{"compound": "hydroxylated α-Al2O3(1-102), with 4.1 terminal OH and 4.1 bridging OH per nm², after adsorbing 1.6 HCl per nm²", "system": "1.22 nm² cell", "method": "r²SCAN+rVV10", "remark": "the starting surface has a lower form", "mean Bader charge of added H bonded to 1 O [e]": 0.66, "mean length of the H-O bonds formed by added H with O coordination number 1 [angstrom]": 1.012}
{"compound": "Ru(0001)-(1×1)-H with H in all fcc hollows", "system": "Al atom (in a molecule with no bond to the surface; bonded to O and 2 C) of intact adsorbed AlMe2(OiPr), coverage 0.99 per nm²", "method": "r²SCAN ΔSCF on r²SCAN+rVV10 geometries", "remark": "not checked against measurements; at best metastable, as a reacted form is lower", "initial-state part of the Al 2p3/2 shift (relative to Al bonded to O and 2 C in gaseous AlMe2(OiPr), after adding the adsorbate-free surface's work function) [eV]": 0.20}
{"compound": "polar orthorhombic (Pca21) HfO2 with Y on 6.25% of the cation sites and W on 3.12% of the cation sites", "system": "stress-free, one quasi-random Hf29Y2WO64 cell, single domain, axis 1 the long one and 3 along the polarization as counted from fluorite", "method": "GGA-PBEsol", "remark": "not checked against measurements", "d33 [pm/V]": -2.1, "d31 [pm/V]": -3.2, "d32 [pm/V]": -1.9, "d15 [pm/V]": -2.6, "d24 [pm/V]": 7.9, "d33,f piezo coefficient of a clamped thin film (c-axis direction) [pm/V]": -3.69}
{"compound": "amorphous InGaZnO_x (In/Ga/Zn molar ratio 2/1/2)", "system": "In atom (bonded to 5 O; 4.00 Å from the defect) at an O vacancy (charge +2; the missing O was bonded to 1 In, 1 Ga and 2 Zn; nearest metals Ga at 2.1 Å, Zn at 2.4 Å, In at 2.6 Å, Zn at 2.8 Å and In at 3.1 Å)", "method": "LAK on r²SCAN geometries", "remark": "such values missed their lab check, which had only other elements; a learned potential made the glass; includes a lasting rearrangement of the glass", "indium-115 quadrupolar coupling C_Q [MHz]": 183}